Within r2SCAN meta-GGA, Rb2Cu3InF12 (space group C2/m, no. 12) is found to have a zz component of the Rb electric-field-gradient tensor in its principal axis system of -3.34 ×10²¹ V/m², an EFG asymmetry parameter η at the Rb site of 0.12, a magnitude of the Rb quadrupole coupling constant of 10.8 MHz, a highest zero-field quadrupole resonance frequency of the Rb nuclei of 5.41 MHz, a zz component of the In electric-field-gradient tensor in its principal axis system of -10.3 ×10²¹ V/m² and an EFG asymmetry parameter η at the In site of 0.97.